Q: What does HSE06 hybrid DFT give for a H–vacancy defect pair (H_i–V_O) in monoclinic HfO2 (charge -2, spin 1/2, on the O site with 4 Hf at a mean 2.20 Å, about C1 symmetry, nucleus: Hf with 1 H at 1.96 Å and 6 O at 2.10 to 2.31 Å, 3.22 Å from the atom with the most spin)?
A: The N↑ − N↓ in the atom's Voronoi cell is 0.151 electrons, the integrated s spin density inside the atomic PAW sphere is 0.001 electrons, the integrated p spin density inside the atomic PAW sphere is 0.003 electrons and the d-projected spin magnetization within the atom's PAW sphere is 0.103 electrons.

Q: What does DD-PBE0 on HSE06 geometries give for a substitutional Pt atom (PtSi) in Si (charge +1, spin 1/2, about C3v symmetry, nucleus: Si with 4 Si at 2.36 Å, 9.81 Å from the atom with the most spin, mean of 3 alike)?
A: The N↑ − N↓ in the atom's Voronoi cell is 0.008 electrons.

Task: estimate the DD-PBE0 on HSE06 geometries result for Si at the N position (SiN) in AlN (charge +1, spin 1, about Cs symmetry, nucleus: Al with 4 N at 1.86 to 1.93 Å, 4.7 Å from the atom with the most spin, mean of 2 alike).
Answer: N↑ − N↓ in the atom's Voronoi cell 0.008 electrons

Task: estimate the r²SCAN on HSE06 geometries result for C on Si's site next to a vacancy of Si in 4H-SiC (space group P63mc) (4H polytype, charge -1, spin 3/2, on the hexagonal site of Si and the quasi-cubic site of Si, about Cs symmetry, nucleus: C with 3 Si at 1.82 to 1.84 Å, 3.41 Å from the atom with the most spin, mean of 2 alike).
Answer: N↑ − N↓ in the atom's Voronoi cell 0.566 electrons

Task: estimate the DD-PBE0 on HSE06 geometries result for a vacancy–Al defect pair (VN–AlSi) in beta-Si3N4 (space group P63/m, No. 176) (charge -1, spin 1/2, on the N site with 3 Si at a mean 1.73 Å, about Cs symmetry, nucleus: Si with 3 N at 1.76 to 1.78 Å, with the most spin).
Answer: N↑ − N↓ in the atom's Voronoi cell 0.302 electrons

Task: estimate the r²SCAN on HSE06 geometries result for As on Si's site next to N on O's site in alpha-quartz SiO2 (space group P3221) (charge -1, spin 1/2, about C1 symmetry, nucleus: Si with 4 O at 1.60 to 1.63 Å, 3.08 Å from the atom with the most spin) (remark: this charge is never the stable one).
Answer: N↑ − N↓ in the atom's Voronoi cell 0.001 electrons

Q: What does r²SCAN on HSE06 geometries give for a vacancy on the Ga sublattice (VGa) in GaP (charge -2, spin 1/2, about C3v symmetry, nucleus: P with 4 Ga at 2.36 to 2.39 Å, 3.83 Å from the atom with the most spin, mean of 3 alike)?
A: The N↑ − N↓ in the atom's Voronoi cell is 0.042 electrons.

Q: What does r²SCAN on HSE06 geometries give for a native P interstitial (P_i) in InP (charge +2, spin 1/2, about C3v symmetry, nucleus: P with 4 In at 2.56 to 2.57 Å, 3.19 Å from the atom with the most spin) (remark: this charge is never the stable one)?
A: The N↑ − N↓ in the atom's Voronoi cell is 0.012 electrons.